At the r²SCAN level, BaSrTa2N2O4 [I4mm] (remark: doubtful: the cell and its end members may not have kept one structure) shows an E_mix (ref. SrTaNO2 and BaTaNO2, both P4mm) of 5.714 meV/atom.